Calculated properties

- bare W(110), surface W atom (bonded to 10 W, and to W and Cl of the adsorbate; 0.1 Å above the adsorbate-free surface's top heavy atom; one of 4 alike) beside the adsorbed product of the step WCl4* → WCl3* + Cl* (earlier: WCl5 dissociates at its bond to Cl), coverage 0.88 per nm²: r2SCAN ΔSCF on r2SCAN+rVV10 geometries (remark: its lab check passed, but had no case like this; the product may have lower forms) core-level W 4f7/2 binding energy (from the Fermi level, calibrated to one measured line) 31.20 eV, core-level W 4f7/2 binding-energy shift (relative to the substrate's own line) -0.20 eV, initial-state part of the W 4f7/2 shift (relative to the substrate's own line) -0.08 eV, final-state (screening) part of the W 4f7/2 shift (relative to the substrate's own line) -0.12 eV
- p(2×2) asymmetric-dimer reconstruction of clean Ge(100), W atom (in C5O5W; bonded to 5 C, and to Ge of the surface) of reacted W(CO)6 (split into C5O5W (on Ge) and CO (on Ge)), at a coverage of 0.78/nm²: PBEsol ΔSCF on r2SCAN+rVV10 geometries (remark: its lab check passed, but had no case like this; its calibration, in a metal, may not carry over; other products may be lower; less sure for a transition metal in a compound) core-level W 4f7/2 binding energy (from the vacuum level of the adsorbate-free surface, calibrated to one measured line) 35.78 eV